Within r2SCAN, NaLiV2O6 (space group C2/c) is found to have a theoretical electronic band gap of 3.45 eV.
Within r2SCAN, Ni10ZnP3 (space group P-3m1, no. 164) is found to have a calculated density of 8.06 g cm⁻³, an E_compound − E_competing phases of -13 meV per atom, an E_coh of 4.58 eV/atom and a DOS(E_F) of 0.46 per eV per atom.
Within r2SCAN, LaSi5 (space group C2/m) is found to have a net spin moment of 0.00 Bohr magnetons per atom.
Within a photovoltaic cell's simulation (drift-diffusion, with HSE06's gap and AMSET on r2SCAN's bands), PS2 (space group P2_1, no. 4) is found to have a photovoltaic efficiency η in sunlight of 8.5 %, a fill factor under solar illumination of 79 %, a short-circuit current per unit incident power under solar illumination of 70 mA/W and a PV cell open circuit voltage under solar irradiation of 1.53 V.
Within the RPA on formation and cohesion (on r2SCAN's orbitals), rorisite (CaClF) (space group P4/nmm) is found to have a compound formation energy from RPA total energies of -3.49 eV/atom and a RPA cohesive energy of 4.63 eV/atom.
Within r2SCAN, a (11-20)-oriented surface of BaSrNBr (space group R3m, no. 160) is found to have a γ_surf of 0.56 J m⁻².
A (111)-oriented surface of NaNb6Se8 (space group I-42m, no. 121) was studied in r2SCAN (remark: perhaps lowered by a distortion), where its γ_surf equals 0.40 J m⁻².
CaZn2N2 (space group P-3m1) was studied in r2SCAN+rVV10, where its bulk elastic modulus equals 139 GPa.
A (001)-oriented surface of orthorhombic MoGe2 was studied in r2SCAN, where its work function φ equals 4.73 eV.
Within diffusion Monte Carlo on cohesion (with LDA's fixed nodes, against r2SCAN+rVV10), K2Te (space group Fm-3m, no. 225) is found to have a ΔE_coh (DMC − DFT) of 0.03 eV/atom.
A (2-1-12)-oriented surface of Ti4VGe3 (space group P-31m, no. 162) was studied in r2SCAN, where its work function φ equals 4.05 eV.
A (0001)-oriented surface of Ca2MnWO6 (space group R3, no. 146) was studied in r2SCAN, where its γ_surf equals 0.94 J m⁻².